First-principles data

Within PET-MAD-S 1.6 (machine-learned potential), rutile-type SiO$_{2}$(110) (9.0 Å film) is found to have a specific surface energy of 1.5 J m-2. When SiO2 (phase not stated) is measured, the mean surface energy is 0.307 J/m² (silica).